## Mg2Zn3S5 (Imm2)
PBEsol results
volume per atom: 20.5 Å³/atom